ordered SrBr0.75Cl0.25I (#1) by rVV10 (remark: doubtful: the cell and its end members may not have kept one structure) => energy of mixing from SrBrI and SrClI in the C2/m structure 9.720 meV/atom